Compound & Symmetry & Case & Theory & Remark & Result \\
\hline
BaTaO$_{3}$ & No. 221 & - & BLYP & - & average volume per atom 15 Å3/atom \\
Tl$_{2}$ZnSnS$_{4}$ & No. 12 & - & PBE & - & E$_{f}$ -0.4 eV per atom \\
Mg$_{4}$Al$_{6}$O$_{12}$S & No. 217 & in the unit cell of Cd$_{4}$Al$_{6}$O$_{12}$S & PBE & - & Poisson's ratio (Voigt–Reuss–Hill average) 0.202; speed of sound (longitudinal, polycrystalline) 7.258 km/s; transverse elastic wave velocity in the polycrystal 4.434 km/s; θ$_{D}$ from elastic constants 584.0 K \\
Hg7S6Se & R3m & - & PBE & - & volumetric mass density 7.213 g/cm³; mean NN distance 2.603 angstrom; lattice parameter a 4.269 angstrom; lattice parameter c 73.30 angstrom; ⟨d$_{NN}$⟩ (Hg site, 4-fold coordination) 2.616 angstrom \\
SrCeH$_{6}$ & No. 166 & [0001]–[1$\bar{1}$00] shear strain: +3.38% & PBEsol & - & net magnetization 0.0 μ_B/atom \\
Zr$_{3}$Bi & No. 194 & - & PET-OMat-S (machine-learned potential) & - & average volume per atom 23 Å3/atom \\
In2GaAlP4 & R3m & +2.4% uniaxial strain along [11-20] & GFN1-xTB (tight binding) & - & energy relative to the unstrained structure 3.350 meV per atom; uniaxial stress (+ tensile, − compressive) 1.900 GPa \\
K$_{3}$Mo$_{2}$O$_{7}$Br & No. 194 & - & RPBE & doubtful: it includes the strain energy of another functional's geometry & E$_{f}$ -2.0 eV per atom \\
GaAl$_{3}$Sb$_{2}$As$_{2}$ & No. 6 & uniaxial strain ε = -1% along [010] & HSE06@PBE & - & calculated E$_{gap}$ 1.0 eV \\
Pb$_{2}$HfTiO$_{6}$ & No. 87 & +0.8% biaxial strain parallel to (001) & PET-MAD-S 1.6+D3(BJ) (machine-learned potential) & - & average volume per atom 13 Å3/atom \\
GeSi$_{2}$N$_{4}$ & No. 6 & +2% biaxial strain parallel to (001) & PET-MAD-S 1.6 (machine-learned potential) & - & energy relative to the unstrained structure 11.65 meV per atom; half-trace of the in-plane stress tensor (compression negative) 8.240 GPa \\
ZrN & No. 194 & uniaxial strain ε = -0.5% along [0001] & AM05 & doubtful & mean Fermi speed 4.761 10⁵ m/s \\
Sr4SSe3 & R-3m & - & PBE & - & harmonic average of the effective mass of holes over crystal directions 0.464 m_e \\
AlB$_{3}$N$_{4}$ & No. 44 & pressure: 0.5 GPa & PBE+D3(BJ) & - & calculated smallest valence-to-conduction band gap at the same k-point 2.729 eV \\
CdAc$_{4}$HgGe$_{2}$ & No. 166 & - & r2SCAN & - & average volume per atom 31 Å3/atom \\
In$_{4}$Se$_{3}$S & No. 156 & -1.5% biaxial strain parallel to (0001) & PET-MAD-S 1.6+D3(BJ) (machine-learned potential) & - & average volume per atom 28 Å3/atom \\
Pb$_{2}$OS & No. 166 & - & r²SCAN+rVV10 & - & mean density of states in a window of roughly ±0.2 eV centred on E$_{F}$ 0.012 states/eV per atom \\
KLiNb2O6 & R32 & at 8 GPa & HSE06@PBE & - & calculated smallest valence-to-conduction band gap at the same k-point 3.997 eV \\
MgPdO$_{2}$ & No. 53 & - & PBE & without LO-TO splitting & maximum zone-center phonon frequency (no LO-TO splitting) 607 cm^-1 \\
Ba2ZrTiO6 & P4/mmm & - & MACE-MPA-0 (machine-learned potential) & - & average volume per atom 14 Å3/atom \\
Bi$_{2}$Te$_{3}$ & - & isolated sheet & revPBE & - & electron affinity χ 4.4 eV \\
Al2B2N3Sb & Amm2 & at 6 GPa & r²SCAN+rVV10 & - & mean density of states in a window of roughly ±0.2 eV centred on E$_{F}$ 0.151 states/eV per atom \\
AlGaPAs & No. 26 & [001]–[010] shear strain: +2.4% & PBEsol & - & electron band mass 0.23 m_e \\
Y$_{2}$GaSn$_{2}$Bi & No. 38 & - & PET-OMAD-S (machine-learned potential) & - & E$_{f}$ -0.6 eV per atom \\